Simulation summary

Hf₂NbPb intermetallic in P4/mmm, (110) face, sites: 2
functional: RPA, on RPBE's structures
E_ads^RPA(CO): -2.68 eV

copper beryllium tin telluride Cu₂BeSnTe₄ in Pmn2₁
functional: r2SCAN+rVV10
shear modulus: 27 GPa
Young's modulus: 70 GPa

niobium hydride Nb₂H in C222, (001) face
functional: r2SCAN+rVV10
E_surf: 2.09 J/m²

Mg₇FeO₁₆ in R3̄
functional: r²SCAN
ΔHf: -1.72 eV atom⁻¹